Within r2SCAN+U shifted to the HSE06 gap, trigonal Li3MoCl6 [No. 163] is found to have a photon energy at which the direct absorption coefficient reaches 1 μm⁻¹ of 4.18 eV, a calculated absorption edge offset above Eg of 0.51 eV, a photon energy at which the direct absorption coefficient reaches 10 μm⁻¹ of 5.26 eV, a coefficient of direct absorption for 589 nm light of 0.00 per μm and a theoretical maximum power conversion efficiency of a 0.5 μm thick solar cell from direct absorption of 0.0 %.
orthorhombic Li2ZrWN4 [No. 31] was studied in r2SCAN shifted to the HSE06 gap, where its photon energy at which the direct absorption coefficient reaches 1 μm⁻¹ equals 3.48 eV, its calculated absorption edge offset above Eg equals 0.32 eV, its photon energy at which the direct absorption coefficient reaches 10 μm⁻¹ equals 3.76 eV, its coefficient of direct absorption for 589 nm light equals 0.00 per μm and its theoretical maximum power conversion efficiency of a 0.5 μm thick solar cell from direct absorption equals 1.2 %.